Calculated properties

- amorphous Ga-Zn oxide (Ga:Zn = 5:1), Ga atom (bonded to 4 O; 3.43 Å from the defect) at an O vacancy (charge +2; the missing O was bonded to 2 Ga and 2 Zn; nearest metals Ga at 2.2 Å, Ga at 2.4 Å, Zn at 2.5 Å, Zn at 2.8 Å and Ga at 3.4 Å): HSE06 on r²SCAN geometries (remark: such values missed their lab check; a learned potential made the glass) ⁷¹Ga quadrupolar coupling constant C_Q -19.5 MHz